DFT results

## gas-phase oxygen atom transfer reaction OsO4 + CO → OsO3 + CO2
transition-state theory with Eckart tunneling on PBE0-D3(BJ)//ωB97X-D3(BJ) results
remark: the same calculation in ωB97M-V missed its lab check on rates; spin-contaminated
log₁₀ of the rate coefficient in cm³ molecule⁻¹ s⁻¹ at 100 °C in the high-pressure limit: -31.9
log₁₀ of the rate coefficient in cm³ molecule⁻¹ s⁻¹ at 200 °C in the high-pressure limit: -27.8
log₁₀ of the rate coefficient in cm³ molecule⁻¹ s⁻¹ at 300 °C in the high-pressure limit: -25.0
log₁₀ of the rate coefficient in cm³ molecule⁻¹ s⁻¹ at 400 °C in the high-pressure limit: -23.1

## gas-phase abstraction reaction of H atoms with In(CH3)3 to give In(CH2)(CH3)2 and H2
transition-state theory with Eckart tunneling on ωB97M-V//ωB97X-D3(BJ) results
log₁₀ of the rate coefficient in cm³ molecule⁻¹ s⁻¹ at 100 °C in the high-pressure limit: -15.0
log₁₀ of the rate coefficient in cm³ molecule⁻¹ s⁻¹ at 200 °C in the high-pressure limit: -14.1
log₁₀ of the rate coefficient in cm³ molecule⁻¹ s⁻¹ at 300 °C in the high-pressure limit: -13.4
log₁₀ of the rate coefficient in cm³ molecule⁻¹ s⁻¹ at 400 °C in the high-pressure limit: -12.9

## gas-phase reaction MoOF4 + Si(NH2)4 → MoO(NH2)F3 + SiF(NH2)3, second reactant: a molecular model of an amino group; surface modeled: silicon nitride
transition-state theory with Eckart tunneling on PW6B95-D3(BJ)//ωB97X-D3(BJ) results
remark: not checked against measurements; overstated, as the saddle lies below the reactants
log₁₀ of the rate coefficient in cm³ molecule⁻¹ s⁻¹ at 100 °C in the high-pressure limit: -13.6
log₁₀ of the rate coefficient in cm³ molecule⁻¹ s⁻¹ at 200 °C in the high-pressure limit: -13.8
log₁₀ of the rate coefficient in cm³ molecule⁻¹ s⁻¹ at 300 °C in the high-pressure limit: -14.0
log₁₀ of the rate coefficient in cm³ molecule⁻¹ s⁻¹ at 400 °C in the high-pressure limit: -14.1

## reaction of BCl3 with H2O2 to form BCl2OOH and HCl in the gas phase
transition-state theory with Eckart tunneling on PBE0-D3(BJ)//ωB97X-D3(BJ) results
remark: the same calculation in ωB97M-V missed its lab check on rates
log₁₀ of the rate coefficient in cm³ molecule⁻¹ s⁻¹ at 100 °C in the high-pressure limit: -19.6
log₁₀ of the rate coefficient in cm³ molecule⁻¹ s⁻¹ at 200 °C in the high-pressure limit: -18.4
log₁₀ of the rate coefficient in cm³ molecule⁻¹ s⁻¹ at 300 °C in the high-pressure limit: -17.6
log₁₀ of the rate coefficient in cm³ molecule⁻¹ s⁻¹ at 400 °C in the high-pressure limit: -16.9

## gas-phase reaction HF + Si(CH3)(OSiH3)3 → CH4 + SiF(OSiH3)3, second reactant: a molecular model of a methyl; surface modeled: a low-k organosilicate
transition-state theory with Eckart tunneling on r2SCAN-D4//ωB97X-D3(BJ) results
remark: not checked against measurements
log₁₀ of the rate coefficient in cm³ molecule⁻¹ s⁻¹ at 100 °C in the high-pressure limit: -30.9
log₁₀ of the rate coefficient in cm³ molecule⁻¹ s⁻¹ at 200 °C in the high-pressure limit: -27.2
log₁₀ of the rate coefficient in cm³ molecule⁻¹ s⁻¹ at 300 °C in the high-pressure limit: -24.8
log₁₀ of the rate coefficient in cm³ molecule⁻¹ s⁻¹ at 400 °C in the high-pressure limit: -23.1

## gas-phase addition MoO2(acac)2 + H2 → Mo(acac)2(OH)2, acac: acetylacetonate
transition-state theory with Eckart tunneling on PW6B95-D3(BJ)//ωB97X-D3(BJ) results
remark: not checked against measurements; needs a change of spin, so may be far slower; may be far slower at low pressure; a path in another spin may be far faster
base-10 logarithm of the bimolecular rate constant in cm³ molecule⁻¹ s⁻¹ for the singlet path at 100 °C in the high-pressure limit: -35.9
base-10 logarithm of the bimolecular rate constant in cm³ molecule⁻¹ s⁻¹ for the singlet path at 200 °C in the high-pressure limit: -31.7
base-10 logarithm of the bimolecular rate constant in cm³ molecule⁻¹ s⁻¹ for the singlet path at 300 °C in the high-pressure limit: -28.6
base-10 logarithm of the bimolecular rate constant in cm³ molecule⁻¹ s⁻¹ for the singlet path at 400 °C in the high-pressure limit: -26.3

## gas-phase reaction SiCl(CH3)3 + Si(OH)2(OSiH3)2 → Si(CH3)3(OSi(OH)(OSiH3)2) + HCl, second reactant: a molecular model of a geminal silanol; surface modeled: silica
transition-state theory with Eckart tunneling on ωB97M-V//ωB97X-D3(BJ) results
remark: not checked against measurements
log₁₀ of the rate coefficient in cm³ molecule⁻¹ s⁻¹ at 100 °C in the high-pressure limit: -30.6
log₁₀ of the rate coefficient in cm³ molecule⁻¹ s⁻¹ at 200 °C in the high-pressure limit: -27.8
log₁₀ of the rate coefficient in cm³ molecule⁻¹ s⁻¹ at 300 °C in the high-pressure limit: -25.9
log₁₀ of the rate coefficient in cm³ molecule⁻¹ s⁻¹ at 400 °C in the high-pressure limit: -24.5

## the gas-phase ligand exchange RhCl(PF3)2 + SiH2Cl2 → RhH(PF3)2 + SiHCl3
transition-state theory with Eckart tunneling on PBE0-D3(BJ)//ωB97X-D3(BJ) results
remark: not checked against measurements; overstated, as the saddle lies below the reactants
log₁₀ of the rate coefficient in cm³ molecule⁻¹ s⁻¹ at 100 °C in the high-pressure limit: -10.0
log₁₀ of the rate coefficient in cm³ molecule⁻¹ s⁻¹ at 200 °C in the high-pressure limit: -10.3
log₁₀ of the rate coefficient in cm³ molecule⁻¹ s⁻¹ at 300 °C in the high-pressure limit: -11.1
log₁₀ of the rate coefficient in cm³ molecule⁻¹ s⁻¹ at 400 °C in the high-pressure limit: -11.8